DFT results

[PBEsol] SrCaF4 in P4/mmm, neutral Sr vacancy, 48-atom cell: net magnetic moment of the simulation cell (spin only) = 2 μ_B, maximum site-projected spin moment = 0.172 μ_B
[PBEsol] NbTi2CN2 in Amm2, neutral nitrogen antisite on the carbon site (N_C) (next to 2 Nb and 4 Ti), 24-atom cell (remark: doubtful: it relaxed to a cell whose proportions differ from the given one's by over 8%): N(E) within ~0.4 eV of E_F = 0.390 states/eV per atom
[PBEsol] AuPd(10-10) slab in R-3m, 6.5 Å film: calculated energy band gap = 0.00 eV
[r2SCAN+rVV10] MoV2NbO6 in R3: calculated ε(lowest unoccupied) − ε(highest occupied) = 0.000 eV